Simulation summary

Formula  Space group  Case  Functional  Remark  Result
N6Nb2TiZr3  P-6m2, no. 187  -  PET-MAD-S 1.6 (machine-learned potential)  -  V/N 11.1 Å^3/atom
Mg3CdSe4  P-43m  -  r2SCAN+rVV10  -  computed bandgap energy 2.60 eV
LiHfRhGe  F-43m  -  PBEsol  -  ν_VRH 0.297; aggregate compressional wave velocity VP 4.924 km/s; speed of sound (shear waves, polycrystal) 2.644 km/s; elastic-constant Debye temperature TD 359.2 K
VNiPt2  P4/mmm  -  PET-OMat-S (machine-learned potential)  -  bulk modulus B 223 GPa
Au2ZnSiTe4  I-4  on the lattice of Ag2ZnSiTe4  r2SCAN  without LO-TO splitting  highest Γ-point phonon frequency 313 cm^-1
AuSbSn  P3m1, no. 156  -  r2SCAN  -  a-axis length 4.128 Å; c-axis lattice parameter 5.062 Å; volumetric mass density 9.725 g/cc; nearest-neighbor distance averaged over all atoms 2.796 Å; shortest bond length from Sb to its first coordination sphere 2.789 Å; maximum distance from Sb to its first-shell neighbors 2.789 Å
AlGa2P2Sb  Imm2, no. 44  -  PBEsol  -  V/N 22.7 Å^3/atom
AlGa2N4Sc  P2/m, no. 10  -  PBEsol  -  heat of formation -0.90 eV atom⁻¹